Calculated properties

| compound | space group | system | functional | result |
|---|---|---|---|---|
| Mg2InSb2 | P-3m1 | hydrogen in an interstitial position | r2SCAN meta-GGA | change in total magnetization of the cell upon insertion of one H atom 0.00 μB |
| Ru3Si | P4/mmm | interstitial H | r2SCAN meta-GGA | change in total magnetization of the cell upon insertion of one H atom 0.00 μB |
| Au3GaAl8 | Pm-3m | hydrogen in an interstitial position | revTPSS | change in total magnetization of the cell upon insertion of one H atom 0.00 μB |
| Mn3Co20B6 | Fm-3m | hydrogen in an interstitial position | r2SCAN meta-GGA | change in total magnetization of the cell upon insertion of one H atom -0.34 μB; drop in the cell's total magnetization with one H atom added 0.34 μB |